DFT results

* Ga2Zn5S8 (I-4m2): r²SCAN cell volume per atom 20 Å³/atom
* InNb2B2 (Cmmm): r²SCAN cell volume per atom 14 Å³/atom
* LiHSe (Ama2): PBE0 cell volume per atom 18 Å³/atom
* PbMg2SiSb4 (I-4), ε_biax = +1.6% in the (001) plane: vdW-DF2 cell volume per atom 37 Å³/atom